Task: estimate the r²SCAN+rVV10 result for Nb₂TiS₆ (space group C2/m, monoclinic).
Answer: wavelength (dip in reflectance) 410 nm and reflectance (dip in reflectance) 20 %